| compound | case | functional | remark | result |
|---|---|---|---|---|
| vacancy-compensated Mg-doped Pca2₁ HfO2, Mg on 3.12% of cation sites and vacancies on 1.56% of O sites | film orientation (001), biaxial strain +2%, one Hf31MgO63 SQS, switching path: uniform, via Pbcm, oxygen through the cation planes | DFT-LDA | not checked against measurements | energy barrier for polarization reversal 153.9 meV per formula unit; total energy change on polarization reversal with the dopant configuration frozen 0.0 meV per formula unit; ferroelectric polarization Ps along c, half of the total reversal 2P_s 67.5 μC cm⁻² |
| amorphous indium gallium zinc oxide with an atomic ratio of In:Ga:Zn = 2:1:2 | In atom (neighbours O at 2.09, 2.13, 2.14, 2.21, 2.22 and 2.51 Å; nearest metal Zn at 2.89 Å; 5.32 Å from the defect) at an O vacancy holding one H (charge 0; as H on metal; the missing O was bonded to 2 In and 1 Ga; nearest metals Ga at 1.6 Å, In at 1.7 Å, Ga at 3.3 Å, In at 3.4 Å and Zn at 3.5 Å) | HSE06 on r2SCAN geometries | a learned potential made the glass; it may ionize in a larger cell; this form is never the stable one in HSE06 | s-orbital spin population in the atom's PAW sphere 0.003 electrons; p-electron spin moment of the atom within its PAW sphere 0.001 electrons; on-site d spin population (PAW sphere) 0.000 electrons |